First-principles data

silicon (100) surface in the 2×1 reconstruction with one hydrogen atom at each end of every dimer, etch step (*Si)2(*SiH)SiBr + HF(g) → (*Si)2SiBrF + *SiH2 (HF breaking the Si-Si dimer bond), 1.18 nm² cell by r2SCAN+rVV10 => Δμ⊥ per cell (initial surface → TS, outward positive) -0.02 e Å, transition-state Hirshfeld charge of the reacting fluorine atom -0.12 e, transition-state Hirshfeld charge of the reacting hydrogen atom 0.06 e, change in outward dipole moment per cell from the initial surface to the adsorbed products 0.00 e Å
Si0.5Ge0.5(100), with OH on each dimer's Si and H on its Ge, on alternate sides of the row, etch step (*Ge)(*GeH)(*Si)Si(OH) + HF(g) + H2O(g) → (*Ge)(*GeH)SiF(OH) + *SiH + H2O(g) (HF breaking the Si-Si back bond, with H2O as the proton's relay), at the Si that starts bonded to O at 1.66, Si at 2.36, Ge at 2.40 and Ge at 2.47 Å, whose 2.36 Å bond breaks, 1.22 nm² cell by r2SCAN+rVV10 (remark: one random arrangement of the alloy; other bonds change too) => change in outward dipole moment per cell after the reaction step and removal of any gaseous product, relative to the surface before the step -0.08 e Å
single-silanol-terminated (101) surface of α-cristobalite SiO2 with a hydroxyl density of 4.9 nm⁻², etch step (*O)3SiF + HCl(g) + NH3(g) → (*O)2SiClF + *OH + NH3(g) (HCl breaking the Si-O back bond, with NH3 as the proton's relay), 1.63 nm² cell by r2SCAN+rVV10 => change in outward dipole moment per cell after the reaction step and removal of any gaseous product, relative to the surface before the step -0.02 e Å
Si3N4 (amorphous, surface NH2: 4.3 nm⁻², surface NH: 4.3 nm⁻²), etch step (*N)3Si(NH2) + HF(g) + H2O(g) → (*N)3SiF + H2O(g) + NH3(g) (HF replacing NH2, with H2O as the proton's relay), at the Si that starts bonded to N at 1.72, N at 1.75, N at 1.77 and N at 1.77 Å, whose 1.72 Å bond breaks, 1.16 nm² cell by r2SCAN+rVV10 (remark: one patch of a glass that a learned potential made; one site of one small amorphous model; the saddle covers only a later part of the step; the surface is metastable, as it has a lower form) => Δμ⊥ per cell (initial surface → TS, outward positive) -0.11 e Å, transition-state Hirshfeld charge of the reacting silicon atom 0.51 e, transition-state Hirshfeld charge of the reacting nitrogen atom -0.20 e, transition-state Hirshfeld charge of the reacting fluorine atom -0.19 e, transition-state Hirshfeld charge of the reacting oxygen atom -0.29 e
otherwise H-covered 4H-SiC(0001), reaction Br* + H* → HBr(g) (recombinative desorption) at two neighbouring top atoms (Si-Br and Si-H), 0.98 nm² cell by r2SCAN+rVV10 => change in outward dipole moment per cell from the pre-reaction to the post-reaction surface (any gaseous product removed) 0.05 e Å
H/Ge(110) at a coverage of one H on every top-layer Ge atom, etch step (*Ge)(*GeH)2GeH + HCl(g) → (*Ge)(*GeH)GeHCl + *GeH2 (HCl breaking the Ge-Ge chain bond), 1.36 nm² cell by r2SCAN+rVV10 => Δμ⊥ per cell (initial surface → TS, outward positive) -0.69 e Å, transition-state Hirshfeld charge of the reacting chlorine atom -0.34 e, transition-state Hirshfeld charge of the reacting hydrogen atom -0.04 e, change in outward dipole moment per cell from the initial surface to the adsorbed products -0.19 e Å
bare In0.5Ga0.5As(110) slab, etch step HCl(g) → Cl (on 1 Ga) + H (on 1 As) (HCl splitting its H-Cl bond, starting over Ga and As), 1.46 nm² cell by r2SCAN+rVV10 (remark: the alloy is an ordered stand-in) => change in outward dipole moment per cell from the initial surface to the adsorbed products -0.21 e Å
slab of AlN(10-10) with one NH2 adsorbed at each top-layer Al site and one H at each top-layer N site, etch step *Al + *NH2 + HCl(g) → *Al-Cl + NH3(g) (HCl turning NH2 into NH3), 0.93 nm² cell by r2SCAN+rVV10 => change in outward dipole moment per cell after the reaction step and removal of any gaseous product, relative to the surface before the step -0.23 e Å